DFT results

orthorhombic Ba₂CuO₃ [Immm] / DFT (r2SCAN) / axial thermal expansivity (1/a)(da/dT) at 300 K 11.4 ppm/°C / thermal expansion coefficient along the b axis at 300 K 19.2 ppm/°C / c-axis CTE at 300 K 7.6 ppm/°C